First-principles data

According to r2SCAN+rVV10, platinum tin sulfide (PtSnS2) [C2/c, monoclinic] has a theoretical VBM–CBM gap of 0.57 eV.

According to HSE06, Y8MnFe4Sc2GaO24 [Cc, monoclinic] has a theoretical VBM–CBM gap of 2.74 eV.

At the r²SCAN level, La3Si3Sb [P4/mmm, tetragonal] shows a theoretical VBM–CBM gap of 0.00 eV.

At the r2SCAN+rVV10 level, palladium zirconium fluoride (PdZrF8) [P42/m, tetragonal] shows a theoretical VBM–CBM gap of 0.87 eV.